Compound; System; Functional; Remark; ¹⁷O C_Q [MHz]; Asymmetry parameter η of the electric field gradient tensor
amorphous InGaZnO4; "O atom (bonded to 1 In, 1 Ga and 2 Zn; 3.46 Å from the defect) at interstitial H (charge -1; as H on metal; nearest metals Zn at 1.8 Å, Ga at 1.8 Å, In at 2.1 Å, In at 2.7 Å and Zn at 3.1 Å)"; r²SCAN; "such values missed their lab check; a learned potential made the glass; usually not the lowest form at this charge"; -1.61; 0.82